DFT results

* CuSnO2 [P4mm], sheet, 1 layer: rev-vdW-DF2 (remark: doubtful) average DOS within approximately ±0.2 eV of the Fermi level 0.246 states/eV per atom
* RuCuAl4 [I422], (100) surface, 8.9 Å film: DFT (LDA) average DOS within approximately ±0.2 eV of the Fermi level 0.538 states/eV per atom
* Li₃Ga₂ [R3̄m], (0001) face, 4.6 Å thick: DFT-PBEsol average DOS within approximately ±0.2 eV of the Fermi level 0.554 states/eV per atom
* Pt2B [P63/mmc]: DFT-PBE average DOS within approximately ±0.2 eV of the Fermi level 0.576 states/eV per atom
* Cs₂Rb [Fmmm]: DFT-PBEsol (remark: doubtful) average DOS within approximately ±0.2 eV of the Fermi level 1.070 states/eV per atom
* GdSb, (001) film, about 9 Å thick, with Lu for the outermost Gd: DFT (LDA) (remark: doubtful) average DOS within approximately ±0.2 eV of the Fermi level 0.194 states/eV per atom, spin polarization near the Fermi level -30.26 %
* CoCuSi₄ [R3̄m]: DFT-PBEsol average DOS within approximately ±0.2 eV of the Fermi level 0.267 states/eV per atom
* ZrSi2-type HfGe₂, (010) face, 14.7 Å thick: DFT-PBE average DOS within approximately ±0.2 eV of the Fermi level 0.336 states/eV per atom